## monoclinic LaRhSb2 [C2/m, No. 12], point defect Sb_i^{×}, 32-site supercell, all Δμ = 0 relative to the elemental phases
GGA-PBEsol results
defect formation energy: 1.85 eV

## cubic FeCoAl2 [Fm-3m, No. 225], (110)-oriented surface, 4.0 Å thick film
HSE06 hybrid DFT results
calculated VBM–CBM gap: 0.00 eV

## SrMg4 [I4/m]
HISS results
density of electronic states g(E) within roughly 0.2 eV on either side of the Fermi level: 0.391 states/eV per atom

## orthorhombic TaWSe4 [Pmma, No. 51]
rVV10 results
density of electronic states g(E) within roughly 0.4 eV on either side of the Fermi level: 0.518 states/eV per atom

## tetragonal Ir2Ni [I4/mmm, No. 139], point defect Co_Ni, on 1 of 9 sublattice sites
GGA-PBEsol results
density of electronic states g(E) within roughly 0.4 eV on either side of the Fermi level: 1.256 states/eV per atom
degree of spin polarisation around EF: -2.97 %
total spin moment per cell: 2.3 Bohr magnetons
highest spin magnetic moment among all atomic sites: 1.499 Bohr magnetons

## cubic TaRhCoZn [F-43m, No. 216], (110)-oriented surface, 8.5 Å thick film
GGA-PBEsol results
density of electronic states g(E) within roughly 0.2 eV on either side of the Fermi level: 0.634 states/eV per atom
highest spin magnetic moment among all atomic sites: 0.000 Bohr magnetons

## triclinic Li2TlMnBr6 [P-1, No. 2], (100)-oriented surface, 5.2 Å thick film
HSE06 hybrid DFT results
remark: doubtful: the cells may differ in a second way, such as a distortion that only some of them made, so their differences needn't come from the stated change
ionization potential (IP): 6.54 eV

## tetragonal TiFe2Al5 [I4/mmm, No. 139], (100)-oriented surface, 5.9 Å thick film
r2SCAN meta-GGA results
density of electronic states g(E) within roughly 0.2 eV on either side of the Fermi level: 0.465 states/eV per atom
degree of spin polarisation around EF: -19.59 %
highest spin magnetic moment among all atomic sites: 2.696 Bohr magnetons